r²SCAN predicts that BaPt₂SnAs (space group P2₁/m) has a Bader partial charge averaged over Ba sites of 1.33 e, a Bader partial charge averaged over Pt sites of -0.89 e, a Bader partial charge averaged over Sn sites of 0.55 e and a Bader partial charge averaged over As sites of -0.10 e. r²SCAN gives Zr₃AgN (space group Pm3̄m) a dip position in the reflection spectrum of 580 nm and a minimum reflectance of the dip of 46 %. r²SCAN predicts that MnAu₆Zn₂ (space group C2/m) has a heat of formation of -0.16 eV atom⁻¹. r²SCAN predicts that Sr₂Pd₆Sb₃ (space group P6̄2m) (remark: metallic, and in good metals electrons carry most of the heat) has a B/G of 3.11, a longitudinal elastic wave velocity (v_l) of 3.82 km s⁻¹, a S-wave velocity V_S of 1.81 km s⁻¹, a v_m of 2.04 km s⁻¹, a Debye temperature T_D of 217 K and a κ_ph,min of 0.53 W m-1 K-1. r²SCAN gives SrCuMnS₃ (space group P2₁/m) a J_s of 0.40 T and a spin polarization at E_F of 95 %. r²SCAN gives RbPtF₆ (space group P1̄) a Curie temperature of 20 K, a T_ord (mean field) of 32 K, a θ_CW of 32 K, a magnon bandwidth W of 33 meV, a quadratic spin-wave dispersion coefficient of 51 meV Å² and a micromagnetic exchange stiffness of 0.16 pJ/m. r²SCAN predicts that YPt₄GaAl₂ (space group R3̄m) has a heat of formation of -1.05 eV atom⁻¹. r2SCAN+SOC predicts that SrTeCl₆ (space group R3̄) has an energy separation of the spin-split valence bands of 0.00 meV, a spin-splitting parameter α of the valence band of 0.00 eV Å, a spin-orbit-induced spin splitting in the conduction band of 0.00 meV and a CB spin-splitting coefficient α of 0.00 eV Å. r2SCAN+rVV10 gives Sr₃Mg₂Sb₄ (space group C2/m) an Im ε_inter at ħω = 3 eV of 14 and an Im ε_inter at ħω = 5 eV of 8.8. r²SCAN predicts that Hf3TaNi2 (space group Fmm2) has an average QTAIM atomic volume of Hf of 16.1 Å3, an average QTAIM atomic volume of Ta of 21.2 Å3 and an average QTAIM atomic volume of Ni of 16.3 Å3. r²SCAN gives IrZnGe₂ (space group Cmcm) an electron occupation of the 4p subshell per germanium atom of 2.9 and an occupied Ge 4p band centre relative to E_F of -4.41 eV. r2SCAN+U predicts that CaFe2O4-type NaMn₂O₄ has a V/N of 10.1 Å3/atom. r2SCAN+rVV10 gives indium(I) chloride (space group Cmcm) an electron occupation of the 5s subshell per indium atom of 1.7, an occupied In 5s band centre relative to the VBM of -3.43 eV, an electron occupation of the 5p subshell per indium atom of 1.0, an electron occupation of the 3p subshell per chlorine atom of 5.4 and an occupied Cl 3p band centre relative to the VBM of -4.05 eV. r²SCAN predicts that YAgF₄ (space group I4₁md) has an electron occupation of the 4d subshell per silver atom of 9.9, an occupied Ag 4d band centre relative to the VBM of -1.00 eV, an electron occupation of the 4d subshell per yttrium atom of 0.9, an occupied Y 4d band centre relative to the VBM of -5.03 eV, an electron occupation of the 2p subshell per fluorine atom of 5.6 and an occupied F 2p band centre relative to the VBM of -4.34 eV. r2SCAN shifted to the HSE06 gap+SOC predicts that LiPbNpO₅ (space group C2/c) has a calculated blueshift of the absorption onset from the bandgap of 0.05 eV, an E_onset (direct absorption, α = 10/μm) of 3.52 eV, a direct absorption coefficient at 589 nm of 0.00 per μm and an ideal solar cell efficiency for a 0.5 μm thick absorber with direct absorption only of 8.2 %. r2SCAN+U gives MgCo3(P2O7)2 (space group P21/c) an electron occupation of the 3d subshell per cobalt atom of 7.2, an occupied Co 3d band centre relative to the VBM of -2.46 eV, an electron occupation of the 3p subshell per phosphorus atom of 1.1, an occupied P 3p band centre relative to the VBM of -6.17 eV, an electron occupation of the 2p subshell per oxygen atom of 5.1 and an occupied O 2p band centre relative to the VBM of -3.80 eV.